TiO2(101) (anatase, clean surface), Si atom (in F3Si; bonded to 3 F, and to O of the surface) of reacted SiF4 (split into F3Si (on O and Ti) and F (on Ti)), areal coverage of 0.86 per square nanometer | r2SCAN+rVV10 (remark: other products may be lower) | shortest bond length Si-F 1.56 Å | longest bond length Si-F 1.60 Å | bond length Si-O (to the surface) 1.60 Å | height above the adsorbate-free surface's top heavy atom 1.5 Å